## TaAu<sub>5</sub> (1 0 0) surface (space group C2/m), t<sub>film</sub> = 17.9 Å
r2SCAN+SOC results
WF: 4.51 eV

## Ca<sub>3</sub>Zn<sub>2</sub>Ge<sub>4</sub> (0 1 0) surface (space group C2/m), t<sub>film</sub> = 4.2 Å
PBEsol results
WF: 3.30 eV

## Fe<sub>2</sub>GeO<sub>5</sub> (0 1 0) surface (space group Cmcm), t<sub>film</sub> = 9.8 Å
r²SCAN results
average DOS within approximately ±0.2 eV of the Fermi level: 0.116 states/eV per atom
spin polarization P close to the Fermi level: -14.27 %
maximum atom-resolved spin moment: 3.943 μB

## Ba2LaNbO6 (space group R-3), neutral Ba vacancy, 30-atom cell, from the pure elements
HSE06 results
remark: doubtful: it includes the strain energy of another functional's geometry
defect formation energy: 7.72 eV